DFT results

At the SevenNet-l3i5 (machine-learned potential) level, Hf2ZrTiO8 in P-42m (-4.5% biaxial strain in the (001) plane) shows an energy difference ΔE with respect to the unstrained lattice of 58.04 meV/atom and a mean in-plane stress σ∥ (positive = tensile) of -19.77 GPa.
At the CHGNet 0.3.0 (machine-learned potential) level, LaPd₂Si₂ in I4/mmm ((001) plane strained biaxially by -0.75%) shows an energy difference ΔE with respect to the unstrained lattice of 0.624 meV/atom and a mean in-plane stress σ∥ (positive = tensile) of -0.662 GPa.
At the PBE+D3 level, β-silicon nitride (+1.6% (0001) biaxial strain, out-of-plane dimension fixed) shows an energy difference ΔE with respect to the unstrained lattice of 9.597 meV/atom and a mean in-plane stress σ∥ (positive = tensile) of 8.844 GPa.
According to MEAM (force field), titanium mononitride (TiN) in P6₃/mmc (-2% [112̄0] uniaxial strain) has an energy difference ΔE with respect to the unstrained lattice of 8.633 meV/atom and a σ (uniaxial, tension positive) of -14.67 GPa.
According to PET-OMAD-S (machine-learned potential), beta-tin-type indium(III) antimonide in I4̄m2 ((001) plane strained biaxially by +0.5%) has an energy difference ΔE with respect to the unstrained lattice of 0.418 meV/atom and a mean in-plane stress σ∥ (positive = tensile) of 0.495 GPa.
According to MACE-MPA-0 (machine-learned potential), TaSi₂C₃ in P3m1 ((112̄0) plane strained biaxially by +0.5%) has an energy difference ΔE with respect to the unstrained lattice of 0.675 meV/atom and a mean in-plane stress σ∥ (positive = tensile) of 1.843 GPa.
According to rigid-ion Morse (force field), cubic BZO (+1% uniaxial deformation along [111], cell otherwise fixed) has an energy difference ΔE with respect to the unstrained lattice of 1.320 meV/atom and a σ (uniaxial, tension positive) of 2.839 GPa.
At the DFT-PBEsol level, half-Heusler ZrNiSn in F-43m (+2% biaxial strain in the (001) plane, other dimensions held) shows an energy difference ΔE with respect to the unstrained lattice of 14.27 meV/atom and a mean in-plane stress σ∥ (positive = tensile) of 5.936 GPa.
According to GFN1-xTB (tight binding), NbWMo₂S₈ in P3m1 ((0001) plane strained biaxially by +2.25%) has an energy difference ΔE with respect to the unstrained lattice of 10.22 meV/atom and a mean in-plane stress σ∥ (positive = tensile) of 3.982 GPa.
According to PET-OMat-S (machine-learned potential), Co2NiAg in P3m1 (-1% uniaxial strain along [0001]) has an energy difference ΔE with respect to the unstrained lattice of 0.893 meV/atom and a σ (uniaxial, tension positive) of -2.252 GPa.
According to PET-OMAD-S (machine-learned potential), Ta₂WMo₂C₅ in P3m1 ((0001) plane strained biaxially by +1%) has an energy difference ΔE with respect to the unstrained lattice of 3.942 meV/atom and a mean in-plane stress σ∥ (positive = tensile) of 5.859 GPa.
At the DFT-PBEsol level, YCuTe2 in P3m1 (-1.2% biaxial strain in the (10-10) plane) shows an energy difference ΔE with respect to the unstrained lattice of 2.514 meV/atom and a mean in-plane stress σ∥ (positive = tensile) of -1.211 GPa.